Calculated properties

gaseous MoOS2, name: oxodisulfidomolybdenum | ωB97M-V//ωB97X-D3(BJ) (remark: not checked against measurements) | vertical ionization energy: 9.31 eV | EA_v: 3.28 eV | adiabatic EA: 3.66 eV | vertical photodetachment energy of the anion: 4.01 eV
a-InGaZnO (In:Ga:Zn = 4:2:3), O atom (bonded to 1 In and 2 Ga; 1.82 Å from the defect) at interstitial H (charge -1; as a hydroxyl; nearest metals Zn at 2.3 Å, Ga at 2.5 Å, Zn at 2.6 Å, In at 2.8 Å and Zn at 2.9 Å) | r²SCAN (remark: such values missed their lab check; a learned potential made the glass; it may ionize in a larger cell; metals trap two of the electrons, and in HSE06 such forms are almost never as stable as charge +1; includes a lasting rearrangement of the glass) | ¹⁷O C_Q: 4.71 MHz | electric field gradient asymmetry parameter: 0.41
the reaction (CH3)3CNH2* → CH3C(CH2)(CH3)NH2* + H* on Ir(111) | harmonic transition-state theory on rev-vdW-DF2 (remark: this method missed its lab check on barriers) | log10(kf/s⁻¹) at 200 °C: 7.0 | log10(kf/s⁻¹) at 300 °C: 8.0 | log10(kf/s⁻¹) at 400 °C: 8.7 | log10 of the site-normalized backward rate constant in s⁻¹ at unit coverages, 300 °C: 5.6 | log10 γ at 300 °C, γ = reaction probability per gas-surface collision: 0.0
TiN (titanium mononitride) in Fm-3m, vacancy-mediated Ru diffusion, on N's site, paired with a vacancy of N | optB86b-vdW on r²SCAN geometries (remark: the same calculation in r2SCAN missed its lab check) | activation energy of diffusion at a fixed vacancy concentration: 2.72 eV